[BEEF-vdW] calcium bismuth hafnium oxide (CaBi2HfO6) in R3, -3.6% biaxial strain parallel to (0001): calculated band gap = 3.13 eV